Calculated properties

compound	space group	case	method	EB referred to the Fermi level [eV]	XPS binding energy shift [eV]	core-level shift excluding final-state screening [eV]	final-state screening contribution to the chemical shift [eV]
orthorhombic PtSi	Pnma	Pt 4f core level, reference: platinum, in space group 225	r2SCAN	73.08	2.01	1.33	0.69
L11 PtCu	-	Cu 2p, reference: copper, in space group 225	r2SCAN	932.17	-0.53	-0.70	0.17